Computed values

Formula & Symmetry & Case & Functional & Remark & Result & experimental value \\
\hline
WMo3Se8 & P-6m2 & - & DFT-LDA & - & calculated band gap 0.7 eV & - \\
Ba₂RuSnO₆ & Fm3̄m & - & SevenNet-0 (machine-learned potential) & - & shear modulus (Hill average) 63.48 GPa; Young's modulus (Hill average) 165.0 GPa; Poisson's ratio (Hill average) 0.300; longitudinal speed of sound in a polycrystal 5.678 km/s; transverse speed of sound in a polycrystal 3.035 km/s; elastic Debye temperature 416.5 K & - \\
RbFeSiO₄ & Pna2₁ & - & PBE+U & - & volume 17 Å³ per atom & - \\
HfVO₄ & P4̄m2 & - & PET-OMat-S (machine-learned potential) & - & volume 10 Å³ per atom & - \\
ordered BaSn₀.₅Ge₀.₅Se₂ & - & 2D sheet, keeping the Ba₂SnGeS₄ lattice & DFT-LDA & doubtful & ionization energy 3.1 eV & - \\
ordered Rb₁.₅K₁.₅AgO & P4mm & - & r2SCAN meta-GGA & doubtful: it includes the strain energy of another functional's geometry & formation energy -0.6 eV per atom & - \\
ordered Sn₀.₂Si₀.₈C & R3m & - & MACE-MPA-0 (machine-learned potential) & - & elastic constant C44 101.5 GPa & - \\
HfO2 & Pca21 & -0.8% uniaxial strain along [010] & GGA-PBEsol & - & lattice constant a 5.221 Å; lattice constant b 4.958 Å; lattice constant c 5.032 Å; density 10.73 g/cm³; mean distance to the nearest neighbour 2.045 Å; shortest distance from O to its first shell of neighbours 2.015 Å & unstrained HfO2 (phase not stated): density = 10.108 g/cm³ (X-ray diffraction) \\